Formula & System & Functional & Remark & Relative energy vs. the polar state [meV per 8-atom cell] \\
\hline
NbOI$_{2}$-type phase of monolayer NbOI$_{2}$ & at +2% strain along the halogen-bridged axis with the other axis held, in a form with no polar shift, on the polar form's lattice & DFT-PBEsol & not checked against measurements & 0.16 \\
1L-TiOCl$_{2}$ in the NbOI$_{2}$-type phase & nonpolar reference, at the polar phase's lattice & HSE06 on r²SCAN+rVV10 geometries & not checked against measurements & 348.91 \\
single NbOI$_{2}$-type layer of TaOFCl placed with F at the top and Cl at the bottom & nonpolar reference, at the polar phase's lattice & DFT (r2SCAN) & not checked against measurements; it has no polar well & -0.03 \\
1L-NbOBr$_{2}$ in the NbOI$_{2}$-type phase & at +2% strain along the halogen-bridged axis with the other axis held, in a form with no polar shift, on the polar form's lattice & DFT (LDA) & not checked against measurements; it has no polar well & 0.0 \\